Computed values

m-hafnium oxide, As at the O position (As(O)), on the O site with 3 Hf neighbours at a mean 2.08 Å, net spin 0 μB at charge +7 and 1 μB at charge +6 | DFT (r2SCAN) (remark: it has rearranged away from the named sites; one charge is never the lowest (negative U); an unsure charge correction) | generalized coordinate change ΔQ, charge states +7/+6 6.31 amu^½ Å | largest atomic displacement between the +7 and +6 charge states 0.57 Å
IGZO (No. 10), Ir at the Ga position (Ir(Ga)), with its cations ordered, net spin 1 μB at charge +3 and 0 μB at charge +2 | DD-r2SCAN | generalized coordinate change ΔQ, charge states +3/+2 2.13 amu^½ Å | largest atomic displacement between the +3 and +2 charge states 0.10 Å
zinc-blende Si0.5Ge0.5, vacancy–F complex (V(Si)–F(i)), an ordered alloy, net spin 1 μB at charge 0 and 2 μB at charge -1 | HISS (remark: the same atoms are lower as another defect; the spin is unsure) | generalized coordinate change ΔQ, charge states 0/-1 4.00 amu^½ Å | largest atomic displacement between the 0 and -1 charge states 0.40 Å
β-silicon nitride (No. 176), vacancy–vacancy complex (V(N)–V(Si)), on the N site with 3 Si neighbours at a mean 1.73 Å, net spin 0 μB at charge -1 and 1 μB at charge -2, in a metastable form at charge -1 | HISS (remark: one charge is never the lowest (negative U)) | generalized coordinate change ΔQ, charge states -1/-2 1.33 amu^½ Å | largest atomic displacement between the -1 and -2 charge states 0.20 Å
α-quartz silica, N at an interstitial site (N(i)), net spin 1 μB at charge -2 and 0 μB at charge -3, in a metastable form at charge -3 | DD-r2SCAN (remark: one charge is never the lowest (negative U); an unsure charge correction) | generalized coordinate change ΔQ, charge states -2/-3 10.02 amu^½ Å | largest atomic displacement between the -2 and -3 charge states 0.67 Å
4H-silicon carbide, Fe at an interstitial site (Fe(i)), net spin 2 μB at charge +2 and 3 μB at charge +1, in a metastable form at charge +2 | DD-r2SCAN (remark: a lower electronic state was found) | generalized coordinate change ΔQ, charge states +2/+1 1.03 amu^½ Å | largest atomic displacement between the +2 and +1 charge states 0.09 Å
alpha-Al2O3 (R-3c), interstitial C, net spin 0 μB at charge 0 and 1 μB at charge -1 | HISS | generalized coordinate change ΔQ, charge states 0/-1 2.14 amu^½ Å | largest atomic displacement between the 0 and -1 charge states 0.26 Å
gallium nitride, Ir at an interstitial site (Ir(i)), net spin 0 μB at charge +3 and 1 μB at charge +2, in a metastable form at charge +2 | DFT (r2SCAN) (remark: one charge is never the lowest (negative U)) | generalized coordinate change ΔQ, charge states +3/+2 3.19 amu^½ Å | largest atomic displacement between the +3 and +2 charge states 0.25 Å